First-principles data

* C₁₃H₁₉ClGeN₂ (#2): r2SCAN+rVV10 electrons per atom (filled shells, Ge 4p) 1.6, band centre from the valence band top (filled shells, Ge 4p) -2.67 eV, electrons per atom (filled shells, C 2p) 2.9, band centre from the valence band top (filled shells, C 2p) -5.38 eV, electrons per atom (filled shells, Cl 3p) 5.5, band centre from the valence band top (filled shells, Cl 3p) -2.40 eV
* Ca12Pd6Sn (Im-3): r²SCAN electrons per atom (filled shells, Pd 4d) 9.7, band centre from the Fermi level (filled shells, Pd 4d) -2.90 eV, electrons per atom (filled shells, Sn 5s) 1.8, band centre from the Fermi level (filled shells, Sn 5s) -6.94 eV, electrons per atom (filled shells, Sn 5p) 4.4, band centre from the Fermi level (filled shells, Sn 5p) -1.52 eV